Calculated properties

Compound & Symmetry & System & Method & Remark & Result \\
\hline
GaTl$_3$S$_3$ & P$\bar{1}$ & spin polarisation off & optB86b-vdW & - & density 7.01 g/cm³ \\
F adsorbed on the Si-terminated 3C-SiC(111) surface strained by +2.5% & - & - & our DFT code (LDA) & counted from the hydrogen-terminated face & added surface stress 0.267 N/m \\
AcOCl (actinium oxychloride) & P4/nmm & - & DFT-r2SCAN & - & formation energy -3.52 eV/atom \\
Ir$_2$LaSiAs & P4/nmm & - & DFT-r2SCAN & - & volume 18.2 Å³/atom \\
CFI-type SiO2 at 310 K and 0.7 bar & - & Xe alone & VASP (rev-vdW-DF2) & - & heat of adsorption 23.1 kJ/mol; barrier through the crystal 0.999 RT \\
CsIrGe & P4/nmm & - & DFT-PBE & - & magnetic moment 0.00 μB/atom \\
Li2SrCaH6 & Fm-3m & - & DFT-r2SCAN & - & formation energy -0.58 eV/atom \\
AsClF4 & Imm2 & (110) surface, against: InP & HSE06, with the vacuum from r²SCAN+rVV10 & - & ionisation energy by HSE06 10.17 eV; electron affinity by HSE06 4.49 eV \\
BaKAs & F$\bar{4}$3m & - & DFT-r2SCAN & - & formation energy -0.97 eV/atom \\
Pb2O(SO4) & C2/m & - & DFT-HSE06 & - & computed band gap 4.30 eV \\
Be$_2$CaN$_2$ & I4/mcm & - & DFT-r2SCAN & - & density 2.73 g/cm³; energy above competing phases -92 meV/atom; cohesive energy 5.13 eV/atom \\
UCoSb2 & P4/nmm & (001) surface & RPBE & - & adsorption energy of OH by RPBE -1.40 eV \\
SrCdZnF6 & Aea2 & ion: Mn2+, site: Cd & r²SCAN+U, scaled to measurement & - & energy of Mn²⁺'s emission from r2SCAN+U 2.28 eV \\
Al$_2$Mg$_2$O$_5$ & P$\bar{3}$m1 & - & DFT-r2SCAN & - & density 3.32 g/cm³; energy above competing phases 132 meV/atom; cohesive energy 5.82 eV/atom \\
PbPdHf & Amm2 & - & r²SCAN+rVV10 & - & formation energy -0.37 eV/atom \\
Pt2CuZn & P4/mmm & (110) surface & DFT-r2SCAN & - & surface energy 1.84 J/m2 \\